Calculated properties

B<sub>7</sub>P<sub>2</sub>Bi<sub>3</sub>Sb<sub>2</sub> (space group R3m), at 7.5 gigapascals by Hartree-Fock -> calculated band gap 5.79 eV
Na<sub>2</sub>HgSiS<sub>4</sub> (space group I-42m) by WC -> calculated band gap 1.26 eV
platinum indium phosphide (Pt<sub>5</sub>InP) (space group P4/mmm) by N12-SX -> calculated band gap 0.00 eV
lead bismuth niobium oxide (Pb<sub>2</sub>BiNbO<sub>6</sub>) (space group C2/m), with the lattice vectors of Ba<sub>2</sub>BiNbO<sub>6</sub> by HSE -> calculated band gap 2.84 eV
Y2O3 (space group Pbcn), at 5 GPa by DD-r2SCANH -> calculated band gap 7.17 eV [expt.: Y2O3 (Ia-3) at ambient pressure: band gap = 5.8 eV]
SrSnS2 (space group Pm) by ωB97X (remark: doubtful) -> calculated band gap 4.33 eV
YInGa2N4 (space group I-4), -3.6% biaxial strain in the (001) plane, other dimensions held by DD-RSH-CAM -> calculated band gap 3.23 eV
V<sub>5</sub>NbC<sub>2</sub>N<sub>4</sub> (space group Amm2) by HSE -> calculated band gap 0.00 eV